Computed values

When MgHgZn$_2$S$_4$ in #121 is calculated with HSE06, on r2SCAN's cells, the HSE06 bandgap deformation potential dE_g/dlnV is -3.67 eV and the pressure derivative of the HSE06 energy gap is 53.9 meV per GPa.
When InAsSe in #62 is calculated with HSE06, on r2SCAN's cells, the HSE06 bandgap deformation potential dE_g/dlnV is 1.70 eV.